the gas-phase oxidative addition Rh(Me-amd)(CO) + CH3CH2I → Rh(Me-amd)(C2H5)I(CO), Me-amd: N,N'-dimethylacetamidinate by ωB97X-D3(BJ) => C···I separation in the product after cleavage of this bond 3.50 Å, C–I Mayer bond order in the product (broken bond) 0.00, newly formed Rh–C bond distance in the product 2.04 Å, Mayer bond order between the newly bonded Rh and C atoms in the product 1.08, newly formed Rh–I bond distance in the product 2.59 Å, Mayer bond order between the newly bonded Rh and I atoms in the product 0.92